Computed values

formula  system  functional  remark  C_Q(⁷¹Ga) [MHz]  asymmetry ηQ of the quadrupole coupling tensor
amorphous InGaZnO4 (cooled at 3 K/ps)  Ga atom (bonded to 4 O; 3.51 Å from the defect) at an O vacancy (charge 0; the missing O was bonded to 2 In and 1 Zn; nearest metals In at 1.8 Å, In at 1.9 Å, Zn at 2.0 Å, Ga at 3.0 Å and Zn at 3.4 Å)  r²SCAN  such values missed their lab check; a learned potential made the glass  -23.8  0.24